compound & case & method & remark & result \\
\hline
model 2 of the a-SiO$_{2}$/a-InGaZnO$_{4}$ interface with a nearby O vacancy and added F & 0.4 Å from interface 1 on the amorphous SiO$_{2}$ side & TASK & one site in one model; a metastable level in HSE06; the same calculation in HSE06 missed its lab check & Fermi level above the amorphous InGaZnO$_{4}$ VBM at which charge states 0 and -1 have equal formation energy 1.70 eV \\
oxygen vacancy near the a-Al$_{2}$O$_{3}$/a-InGaZnO$_{4}$ interface & 1.5 Å from interface 1 on the amorphous InGaZnO$_{4}$ side & HISS & one site in one model; a metastable level in HSE06; the glass itself may hold the carrier; the carrier is trapped on other atoms nearby; the same calculation in HSE06 missed its lab check & Fermi level above the amorphous InGaZnO$_{4}$ VBM at which charge states +1 and 0 have equal formation energy 3.18 eV \\